Task: estimate the r²SCAN molecular dynamics result for the Se PKA in tungsten selenide (WSe₂) (2H polytype, bonded to 3 W, 150-atom cell at 0 K, at r2SCAN+rVV10's lattice, kicked along [-1 0.24 0.76 0.03], 38° from pointing at a bonded neighbour, on a line that passes 1.0 Å from the Se atom 3.1 Å ahead, one trajectory after a recoil of 27.1 eV).
Answer: distance of the struck atom from its site (at 697.46 fs) 5.95 Å and distance of the struck atom from its site (at 1042.46 fs) 7.03 Å

Task: estimate the r²SCAN molecular dynamics result for the F PKA in aluminum fluoride (AlF₃) (α-AlF3 structure, bonded to 2 Al, 176-atom cell at 0 K, kicked along [-0.74 -0.26 1 0.58], 97° from pointing at a bonded neighbour, on a line that passes 0.1 Å from the F atom 2.9 Å ahead, one trajectory after a recoil of 24.8 eV).
Answer: distance of the struck atom from its site (at 30.03 fs) 1.95 Å, distance of the struck atom from its site (at 44.87 fs) 1.97 Å, distance of the struck atom from its site (at 68.73 fs) 2.54 Å, distance of the struck atom from its site (at 102.62 fs) 3.27 Å, distance of the struck atom from its site (at 152.5 fs) 2.95 Å and distance of the struck atom from its site (at 229.64 fs) 2.95 Å

Q: What does r²SCAN molecular dynamics give for the Al PKA in aluminum arsenide (AlAs) [F4̄3m] (bonded to 4 As, 144-atom cell at 0 K, kicked along [-1 1 0.2], 43° from pointing at a bonded neighbour, on a line that passes 0.6 Å from the Al atom 4.0 Å ahead, one trajectory after a recoil of 10.9 eV)?
A: The distance of the struck atom from its site (at 36.42 fs) is 2.43 Å, the distance of the struck atom from its site (at 55.71 fs) is 3.23 Å, the distance of the struck atom from its site (at 81.09 fs) is 3.82 Å, the distance of the struck atom from its site (at 120.01 fs) is 4.51 Å, the distance of the struck atom from its site (at 183.22 fs) is 4.89 Å and the distance of the struck atom from its site (at 270.87 fs) is 5.08 Å.

Q: What does r²SCAN molecular dynamics give for a recoiling O atom in InGaZnO4 (layered, Ga/Zn-ordered structure, axes b < a < c, bonded to 3 In and 1 Zn, 182-atom cell at 0 K, kicked about 3° off [100], 60° from pointing at a bonded neighbour, on a line that passes 0.9 Å from the In atom 3.9 Å ahead, one trajectory after a recoil of 14.3 eV)?
A: The distance of the struck atom from its site (at 2.57 fs) is 0.34 Å, the distance of the struck atom from its site (at 4.29 fs) is 0.55 Å, the distance of the struck atom from its site (at 6.02 fs) is 0.77 Å, the distance of the struck atom from its site (at 8.72 fs) is 1.08 Å, the distance of the struck atom from its site (at 12.56 fs) is 1.50 Å and the distance of the struck atom from its site (at 19.03 fs) is 2.08 Å.

Q: What does r²SCAN molecular dynamics give for the N PKA in N2 O1 Si2 (sinoite structure, axes c < b < a, bonded to 3 Si, 200-atom cell at 0 K, kicked about 3° off [100], 59° from pointing at a bonded neighbour, on a line that passes 1.1 Å from the O atom 2.5 Å ahead, one trajectory after a recoil of 18.8 eV)?
A: The distance of the struck atom from its site (at 26.95 fs) is 2.83 Å, the distance of the struck atom from its site (at 38.87 fs) is 3.51 Å, the distance of the struck atom from its site (at 59.47 fs) is 4.51 Å, the distance of the struck atom from its site (at 89.31 fs) is 4.73 Å, the distance of the struck atom from its site (at 131.42 fs) is 4.91 Å and the distance of the struck atom from its site (at 194.57 fs) is 4.75 Å.

Q: What does r²SCAN molecular dynamics give for the Si PKA in O2 Si1 (α-quartz structure, bonded to 4 O, 180-atom cell at 0 K, kicked along [-0.06 -0.94 1 0.29], 48° from pointing at a bonded neighbour, on a line that passes 1.2 Å from the O atom 1.1 Å ahead, one trajectory after a recoil of 35.7 eV)?
A: The distance of the struck atom from its site (at 3.59 fs) is 0.54 Å, the distance of the struck atom from its site (at 5.07 fs) is 0.75 Å, the distance of the struck atom from its site (at 7.46 fs) is 1.04 Å, the distance of the struck atom from its site (at 11.05 fs) is 1.46 Å, the distance of the struck atom from its site (at 17.09 fs) is 2.08 Å and the distance of the struck atom from its site (at 25.19 fs) is 2.80 Å.

Task: estimate the r²SCAN molecular dynamics result for the P PKA in gallium phosphide (GaP) [F4̄3m] (bonded to 4 Ga, 144-atom cell at 0 K, kicked along [1 0.08 0.09], 55° from pointing at a bonded neighbour, on a line that passes 1.4 Å from the Ga atom 4.3 Å ahead, one trajectory after a recoil of 15.7 eV).
Answer: distance of the struck atom from its site (at 39.7 fs) 2.88 Å, distance of the struck atom from its site (at 57.13 fs) 3.18 Å, distance of the struck atom from its site (at 89.73 fs) 3.37 Å, distance of the struck atom from its site (at 131.38 fs) 3.70 Å, distance of the struck atom from its site (at 196.56 fs) 4.60 Å and distance of the struck atom from its site (at 289.37 fs) 4.67 Å

Task: estimate the r²SCAN molecular dynamics result for the In PKA in indium gallium arsenide (InGaAs₂) (CuAu-ordered zinc blende structure, bonded to 4 As, 144-atom cell at 0 K, kicked along [0.59 -0.24 1], 47° from pointing at a bonded neighbour, on a line that passes 1.1 Å from the As atom 4.7 Å ahead, one trajectory after a recoil of 13.1 eV).
Answer: distance of the struck atom from its site (at 76.1 fs) 2.76 Å, distance of the struck atom from its site (at 111.08 fs) 3.19 Å, distance of the struck atom from its site (at 169.88 fs) 3.60 Å, distance of the struck atom from its site (at 252.38 fs) 4.02 Å, distance of the struck atom from its site (at 376.92 fs) 4.17 Å and distance of the struck atom from its site (at 556.92 fs) 4.37 Å

Q: What does r²SCAN molecular dynamics give for the Sb PKA in aluminum antimonide (AlSb) [F4̄3m] (bonded to 4 Al, 144-atom cell at 0 K, kicked along [0.17 -1 0.01], 48° from pointing at a bonded neighbour, on a line that passes 1.8 Å from the Al atom 4.8 Å ahead, one trajectory after a recoil of 14.3 eV)?
A: The distance of the struck atom from its site (at 7.57 fs) is 0.36 Å, the distance of the struck atom from its site (at 9.98 fs) is 0.47 Å, the distance of the struck atom from its site (at 14.92 fs) is 0.69 Å, the distance of the struck atom from its site (at 22.73 fs) is 1.03 Å, the distance of the struck atom from its site (at 34.12 fs) is 1.47 Å and the distance of the struck atom from its site (at 53.52 fs) is 2.13 Å.